Within rev-vdW-DF2//r2SCAN+rVV10, the reaction MoCl5 → MoCl4* + Cl* at a full inhibitor layer of butylphosphonic acid (bound by BuPO3H2 → PC4H10O3* + ½ H2; 5.7 per nm²), less one molecule per cell, on bare Ru(0001) surface (1.57 nm² cell) (remark: not checked against measurements; from a constrained structure, not a true saddle; includes a rearrangement of the surface; other bonds change too; the inhibitors move aside, over an unknown barrier; the reference layer relaxed to a lower form; the top may be a constrained point on the way into the layer) is found to have a transition-state energy (relative to the separated reactants) of 0.74 eV and a shift of the transition-state energy by the inhibitor (inhibited less uninhibited surface, each at its best site) of 5.82 eV.
Within optB88-vdW//r2SCAN+rVV10, the reaction [C2H3O2]* + Ru(tmm)(CO)3 → [C2H3O2]Ru(tmm)(CO)2* + CO (Ru(tmm)(CO)3 = tricarbonyl(trimethylenemethane)ruthenium) at a full inhibitor layer of acetic acid (bound by AcOH + NH2* → C2H3O2* + NH3; 4.3 per nm²) on amorphous Si$_3$N$_4$ with surface densities of 4.3 NH$_2$ and 4.3 NH per nm² (1.16 nm² cell) (remark: not checked against measurements; an unconfirmed saddle; its edge-sharing tetrahedra may be unusually reactive; one patch of a glass that a learned potential made; the slab has a lower form) is found to have a transition-state energy (relative to the separated reactants) of 1.05 eV and an activation barrier (from the adsorbed state) of 1.87 eV.
The reaction O-H* + HfCl4 → O-HfCl3* + HCl on amorphous Al2O3 with 7.2 OH per nm² (1.11 nm² cell) was studied in HSE06-D3(BJ)//r2SCAN+rVV10 (remark: r2SCAN+rVV10 missed its lab check on barriers; one patch of a glass that a learned potential made; other bonds change too; the saddle may be that of another motion; the slab has a lower form), where its transition-state energy (relative to the separated reactants) equals -1.88 eV.
The reaction Ru(tmm)(CO)3 → Ru(tmm)(CO)2* + CO* (Ru(tmm)(CO)3 = tricarbonyl(trimethylenemethane)ruthenium) at a full inhibitor layer of butanal (bound by butanal → C4H7O* + ½ H2; 4.0 per nm²) on bare W(110) (1.48 nm² cell) was studied in rev-vdW-DF2//r2SCAN+rVV10 (remark: not checked against measurements; the inhibitors move aside, over an unknown barrier), where its transition-state energy (relative to the separated reactants) equals 1.17 eV, its activation barrier (from the adsorbed state) equals 1.50 eV, its shift of the transition-state energy by the inhibitor (inhibited less uninhibited surface, each at its best site) equals 6.09 eV and its reaction energy (from the separated reactants to the adsorbed products) equals 0.16 eV.
The reaction [C2H3O2]* + Ru(EtCp)(dmpd) → dmpd* + [C2H3O2]Ru(EtCp) (Ru(EtCp)(dmpd) = (2,4-dimethylpentadienyl)(ethylcyclopentadienyl)ruthenium) at a full inhibitor layer of acetic acid (bound by AcOH + OH* → C2H3O2* + H2O; 3.4 per nm²), less one molecule per cell, on amorphous SiO$_2$ surface with an OH density of 4.1 nm⁻² (1.45 nm² cell) was studied in rev-vdW-DF2//r2SCAN+rVV10 (remark: not checked against measurements; a higher saddle may lie on the way; from a constrained structure, not a true saddle; one patch of a glass that a learned potential made; the slab has a lower form), where its transition-state energy (relative to the separated reactants) equals 3.59 eV and its activation barrier (from the adsorbed state) equals 4.30 eV.
The reaction [C4H9S]* + SiH2I2 → I* + [C4H9S]SiH2I at a full inhibitor layer of butanethiol (bound by BuSH → C4H9S* + ½ H2; 5.6 per nm²) on bare TiN(100) surface (1.78 nm² cell) was studied in rev-vdW-DF2//r2SCAN+rVV10 (remark: not checked against measurements; a higher saddle may lie on the way; an unconfirmed saddle; other bonds change too; the reference layer relaxed to a lower form), where its transition-state energy (relative to the separated reactants) equals 1.66 eV and its activation barrier (from the adsorbed state) equals 1.92 eV.
The reaction O-H* + MoO2Cl2 → O-MoO2Cl* + HCl at a full inhibitor layer of butylphosphonic acid (bound by BuPO3H2 + OH* → PC4H10O3* + H2O; 3.3 per nm²) on amorphous HfO2 with 6.7 OH per nm² (1.19 nm² cell) was studied in r2SCAN+rVV10 (remark: not checked against measurements; one patch of a glass that a learned potential made), where its transition-state energy (relative to the separated reactants) equals 0.12 eV, its activation barrier (from the adsorbed state) equals 0.89 eV, its shift of the transition-state energy by the inhibitor (inhibited less uninhibited surface, each at its best site) equals 1.24 eV, its reaction energy (from the separated reactants to the adsorbed products) equals -0.02 eV and its reaction energy (from the separated reactants to the separated products) equals 0.08 eV.
The reaction Mo(PhEt)2 → Mo(PhEt)* + PhEt* (Mo(PhEt)2 = bis(ethylbenzene)molybdenum) at a full inhibitor layer of acetylacetone (enol) (bound by Hacac → C5H7O2* + ½ H2; 3.3 per nm²), less one molecule per cell, on bare Mo(110) (1.54 nm² cell) was studied in r2SCAN+rVV10 (remark: not checked against measurements; from a constrained structure, not a true saddle; the top may be a constrained point on the way into the layer), where its transition-state energy (relative to the separated reactants) equals 2.42 eV and its shift of the transition-state energy by the inhibitor (inhibited less uninhibited surface, each at its best site) equals 5.68 eV.
Within optB88-vdW//r2SCAN+rVV10, the reaction [C8H17S]* + Ru(tmm)(CO)3 → [C8H17S]Ru(tmm)(CO)2* + CO (Ru(tmm)(CO)3 = tricarbonyl(trimethylenemethane)ruthenium) at a full inhibitor layer of 1-octanethiol (bound by OctSH → C8H17S* + ½ H2; 6.1 per nm²), less one molecule per cell, on bare Cu(111) surface (1.48 nm² cell) (remark: not checked against measurements; a structure isn't fully relaxed; from a constrained structure, not a true saddle; other bonds change too) is found to have a transition-state energy (relative to the separated reactants) of 2.64 eV and an activation barrier (from the adsorbed state) of 3.43 eV.